Computed values

When Si-N bond scission by aqueous H₂SO₄ in Si(NH₂)₂F-NHSiH₃ (a model cluster for Si3N4) (associative mechanism, 3 additional explicit waters, preformed etchant complex at 1 mol/L) is calculated with LC-ωPBE-D3(BJ)/SMD//B3LYP-D4 (remark: this method missed its lab check), the relative Gibbs energy of the pre-reactive complex (25 °C, separated reactants as zero) is -16.1 kJ mol⁻¹, the Gibbs free energy of the first transition state (Si-O bond formation) relative to the separated reactants at 25 °C is -2.4 kJ mol⁻¹, the free energy of intermediate 1 (adduct) at 25 °C with respect to the separated reactants is -31.8 kJ mol⁻¹, the G(INT2, adduct) − G(separated reactants) at 25 °C is -49.1 kJ mol⁻¹, the relative Gibbs energy of intermediate 3 (adduct, 25 °C, separated reactants = 0) is -88.8 kJ mol⁻¹ and the relative Gibbs energy of TS4 (Si-O bond forming, 25 °C, separated reactants = 0) is -59.7 kJ mol⁻¹.

We ran ωB97M-V/C-PCM//B3LYP-D4 on the aqueous cleavage of the Ga-Sb bond of GaCl2(H2O)-SbH2 (a cluster model of GaSb) by HBr (3 further explicit waters, etchant at 1 mol/L, its parts already together, a path on which the metal first binds the new group) (remark: this method missed its lab check; a structure keeps a stray imaginary mode; includes the metal's uptake of water; the metal may hold too few waters) and found that its relative Gibbs energy of the pre-reactive complex (25 °C, separated reactants as zero) is 10.9 kJ mol⁻¹.

We ran r²SCAN-D4/SMD//B3LYP-D4 on H₃PO₄-assisted hydrolysis of the Si–N bond in the silicon nitride cluster model Si(OH)₃-N(SiH₃)₂ in aqueous solution (plus 3 explicit H2O, etchant conc. 1 M, proceeding associatively) (remark: this method missed its lab check) and found that its relative Gibbs energy of the pre-reactive complex (25 °C, separated reactants as zero) is 5.6 kJ mol⁻¹, its Gibbs free energy of the first transition state (Si-O bond formation) relative to the separated reactants at 25 °C is 73.1 kJ mol⁻¹, its free energy of intermediate 1 (adduct) at 25 °C with respect to the separated reactants is 47.6 kJ mol⁻¹, its G(INT2, adduct) − G(separated reactants) at 25 °C is 38.0 kJ mol⁻¹ and its Gibbs free energy change from the separated reactants to the product complex at 25 °C is -13.7 kJ mol⁻¹.

We ran DLPNO-CCSD(T)/CBS//B3LYP-D4 plus ωB97M-V/SMD solvation on Si-F hydrolysis of Si(SiH₃)₃-F by H2O (halogen-etched Si cluster model, aqueous) (associative reaction in pure water with 3 more waters included explicitly) (remark: this method missed its lab check) and found that its relative Gibbs energy of the pre-reactive complex (25 °C, separated reactants as zero) is 23.4 kJ mol⁻¹, its Gibbs free energy change for forming the intermediate adduct from the separated reactants at 25 °C is 93.4 kJ mol⁻¹, its Gibbs free energy ΔG at 25 °C of the second transition state, involving cleavage of the Si–F bond and 2 hydrogen transfers, referenced to infinitely separated reactants is 96.7 kJ mol⁻¹ and its Gibbs free energy change from the separated reactants to the product complex at 25 °C is 33.4 kJ mol⁻¹.